First-principles data

FeB-type MnB(001) slab, thickness t = 6.2 Å; DFT-LDA (remark: doubtful: it includes the strain energy of another functional's geometry); E_surf: 4.1 J m⁻²
NbW2Mo3 [Amm2], (010) surface, 6.8 Å film; DFT (PBE); E_surf: 3.0 J m⁻²
ordered Ta₀.₅Nb₀.₅(010) slab [Cmmm], thickness t = 13.9 Å; DFT (PBEsol); E_surf: 2.5 J m⁻²
Fe₂CoNi(110) slab [P4/mmm], thickness t = 6.2 Å; revPBE (remark: doubtful: it includes the strain energy of another functional's geometry); E_surf: 2.0 J m⁻²